Simulation summary

r2SCAN+rVV10 gives the tetragonal NbAs(101)/tetragonal LuPO4(100) interface a smallest cross-interface atomic separation of 2.23 Å and an interface dipole (ID) of 0.28 eV.
r2SCAN+rVV10 predicts that the tetragonal Ta2Ni(101)/trigonal SrMg2N2(0001) interface (remark: this method failed a lab check: work of separation) has a work of separation per unit area of 2.56 J m-2.
r2SCAN with HSE06 band edges predicts that an ErSb contact to AlGaAs2(001) (remark: this method failed a lab check: a barrier's change between two contacts on one III–V crystal; this method failed a lab check: a barrier's change between two nitrides or other such compounds on Si or Ge; 4f levels left out) has an n-type SBH of 0.44 eV and a p-type SBH of 1.29 eV.
HSE06 with spin–orbit coupling gives the MgS1−xSex (x = 0.4375)–GaAs1−xPx (x = 0.4375) heterointerface on a (110) Ge substrate a hole barrier from MgS0.5625Se0.4375 into GaAs0.5625P0.4375 of -1.987 eV, a calculated band gap of MgS0.5625Se0.4375 of 3.889 eV and a calculated band gap of GaAs0.5625P0.4375 of 1.595 eV.